NbVAs2Cl2 (space group P2/m, monoclinic), +3% equibiaxial strain in (010) by PET-OMat-S (machine-learned potential) → volume 22.0 Å³/atom